Simulation summary

SrCaGe [Pnma, No. 62]
functional: r2SCAN
crystal density: 3.63 g/cm3
decomposition energy ΔE_d (compound minus competing phases): -32 meV/atom
cohesive energy: 3.31 eV per atom

ZrP2Se6 [R3]
functional: r2SCAN+rVV10
crystal density: 4.25 g/cm3
decomposition energy ΔE_d (compound minus competing phases): -1 meV/atom
cohesive energy: 3.84 eV per atom

YPd4Au7 [P-1]
functional: r2SCAN
crystal density: 15.19 g/cm3
decomposition energy ΔE_d (compound minus competing phases): 33 meV/atom
cohesive energy: 4.04 eV per atom
DOS(E_F): 0.32 per eV per atom

SrY2Si3O10 [P-1, No. 2]
functional: r2SCAN+rVV10
crystal density: 4.17 g/cm3
decomposition energy ΔE_d (compound minus competing phases): -9 meV/atom
cohesive energy: 6.84 eV per atom